First-principles data

Task: estimate the GGA-PBE result for the magnesium zinc selenide Mg₃ZnSe₄ (No. 221) (remark: doubtful).
Answer: average DOS within approximately ±0.2 eV of the Fermi level 0.059 states/eV per atom

Q: What does r²SCAN give for HfTiO4 (Pc) (remark: doubtful)?
A: The harmonic mean of the directional hole effective masses is 2.866 m₀.